DFT results

PBEsol ΔSCF on r²SCAN+rVV10 geometries gives an Al atom (bonded to Cl, and to O of the surface) of intact adsorbed AlCl on hydroxylated α-Al₂O₃(0001) surface with 15.3 bridging OH groups per nm² (adsorbed at a surface density of 0.73 × 10¹⁴ per cm²) (remark: not checked against measurements; partly dissociated, with a bond stretched by over 18%) a core-level Al 2p3/2 binding-energy shift (relative to Al bonded to Cl in gaseous aluminium monochloride) of -4.41 eV.